| Formula | Space group | System | Functional | Remark | Average electron effective mass [mₑ] |
|---|---|---|---|---|---|
| V2CdCl6 | C2/m | sheet, 2 layers | r2SCAN+rVV10 | not the ground state | 0.65 |
| monoclinic Sb6S4Te5 | C2/m | - | r²SCAN | - | 0.21 |
| Rb2K2Mg4BiSb3 | I4mm | - | r2SCAN+rVV10 | - | 0.15 |
| triclinic Cd2Zn3HgS5Te | P1 | - | DFT-LDA | - | 0.10 |
| trigonal CsYCdBr6 | P312 | - | SOGGA | - | 0.63 |
| monoclinic GaAlBAs3 | Cm | - | r2SCAN+rVV10 | doubtful | 0.28 |
| tetragonal Cs2O8IBr | I-4m2 | - | GGA-PBEsol | - | 0.73 |
| monoclinic In3AlP2SbAs | Cm | - | GGA-PBEsol | doubtful: the gap is so narrow that the bands may be inverted | 0.04 |
| triclinic PtTeCl2 | P-1 | - | rVV10 | - | 0.47 |
| triclinic BeCd4SeS4 | P1 | - | GGA-PBEsol | - | 0.14 |
| RhSnTe | P21/c | - | HSE | - | 0.34 |
| trigonal ScInW2O8 | P-3m1 | - | LDA+U | - | 1.11 |